Simulation summary

Ag2HgGeTe4 [I-4], (112) surface, ending in 3 Te over Ag2HgGe, from the bulk band edges; DFT-HSE06; ionization energy: 5.51 eV
V5CrSi2 (vanadium chromium silicide) [P-4m2, No. 115], (110) slab, outermost layer a half layer of Si, subsurface 2 V; DFT-r2SCAN; isotropic surface stress f (tensile positive): 1.8 N/m
Cs3IO5 [Cmcm, No. 63], vacant oxygen site (VO), Wyckoff position 8g (0.19, 0.75, 0.25); DFT-HSE06 (remark: further charges may be stable); (2+/+) level relative to the valence band maximum: 0.54 eV; (2+/+) level's depth below the conduction band minimum: 3.44 eV; (+/0) level relative to the valence band maximum: 1.54 eV; (+/0) level's depth below the conduction band minimum: 2.44 eV
monoclinic HfO2 [P21/c], Ba on Hf's site next to S on O's site; DFT-r2SCAN; E_bind ((Ba_Hf-S_O)^0 from Ba_Hf^2- + S_O^2+, isolated defects minus complex): 2.10 eV; E_bind ((Ba_Hf-S_O)^2- from Ba_Hf^2- + S_O^0, isolated defects minus complex): 0.62 eV